{"compound": "Pb2Zn2KRb3", "space_group": "Pm", "system": "-1.5% isotropic strain within the (001) plane", "method": "r²SCAN", "remark": "doubtful", "average electron effective mass [m_0]": 0.38}